First-principles data

I2 adsorbed on Al-terminated D023-ZrAl3(110) was studied in r²SCAN+rVV10//rev-vdW-DF2 (remark: the same calculation in rev-vdW-DF2 missed its lab check on binding energies; some starts fell apart, so it may be short-lived), where its harmonic ΔG_ads at 200 °C, 10 Pa equals -0.43 eV, its harmonic ΔG_ads at 300 °C, 10 Pa equals -0.20 eV and its harmonic ΔG_ads at 400 °C, 10 Pa equals 0.03 eV.